First-principles data

α-cristobalite SiO2(101) with 4.9 Q3 silanols (single Si-OH) per nm², reaction O-H* + SiH2I2 → O-SiH2I* + HI (first ligand exchange), lateral cell area of 1.63 nm²; ωB97M-V//r2SCAN+rVV10 (remark: not checked against measurements); adsorption energy prior to reaction, negative for binding -0.54 eV; energy of the separated products relative to the separated reactants -0.44 eV; reaction energy for the lowest-energy site found, between separated reactants and separated products -0.52 eV; reaction energy from separated reactants to adsorbed products, before desorption -0.71 eV; desorption energy of the gaseous product 0.27 eV
complex of TiBr3Cl with AlBrCl2 formed when TiBr4 and AlCl3 exchange ligands in the gas phase, singlet spin state; ωB97X-D3(BJ); entropy difference ΔS vs. free reactants (298 K, 1 bar) -149.3 J/(mol K); length of the additional Ti-Cl bond between the two reactants 2.48 angstrom; Mayer bond order of the additional Ti–Cl bond between the two reactants 0.61; q_Hirshfeld (first reactant fragment) -0.05 e
InGaZnO4 with an amorphous structure, O atom (bonded to 1 In, 1 Ga and 1 Zn; 2.89 Å from the defect) at interstitial H (charge -1; as H on metal; nearest metals Zn at 1.8 Å, In at 2.0 Å, Ga at 2.8 Å, Ga at 3.1 Å and In at 3.2 Å); DFT (r2SCAN) (remark: such values missed their lab check; a learned potential made the glass; usually not the lowest form at this charge); electric quadrupole coupling constant C_Q of the O-17 nucleus 4.20 MHz; quadrupole asymmetry parameter η 0.79
the gas-phase dissociation WSF4⁺ → WSF3 + F⁺; ωB97M-V//ωB97X-D3(BJ) (remark: not checked against measurements); energy of dissociation at 0 K 11.71 eV
gas-phase reaction MoCl5 + Si(NH2)(OSiH3)3 → Mo(NHSi(OSiH3)3)Cl4 + HCl, second reactant: a molecular model of an amino group on oxide; surface modeled: silicon oxynitride; r2SCAN-D4//ωB97X-D3(BJ) (remark: not checked against measurements); H(products) − H(reactants) at 298 K -23.9 kJ/mol
hydroxylated m-ZrO2(-111) slab carrying 4.5 bridging OH per nm², Hf(NO3)4 adsorbed, 1.33 nm² periodic slab, gas held at 10 Pa; transition-state theory on ωB97M-V//r2SCAN+rVV10 (remark: not checked against measurements; includes a rearrangement of the surface; the adsorbed molecule has a nearly broken bond); log10(equilibrium coverage) of the molecularly adsorbed species at 250 °C, as a fraction of sites and with reactions neglected 0.0
the first transition state in the aqueous cleavage of the Si-N bond of Si(NH2)2(OH)-NHSiH3 (a cluster model of silicon nitride) by NH2O⁻, 3 further explicit waters, etchant at 1 mol/L, associative path; at this point: Si-O forms; B3LYP-D4/C-PCM; Si–N distance to the leaving group 1.731 angstrom; imag. freq. (abs. value) 134 cm⁻¹; internuclear distance of the nascent Si–O bond 2.394 angstrom; angle between the forming bond and the leaving-group bond 79 deg
Cu (copper) (Fm-3m), (111) cleavage through a layer of interstitial H, Γ_H = 6.03 nm⁻² (1 per 3 primitive 2D cells), cell charge q = 0, cut between atomic planes spaced by 2.06 Å, post-cleavage state with H on the geometry-optimized surface; DFT (r2SCAN); work function Φ (of the face with H) 4.84 eV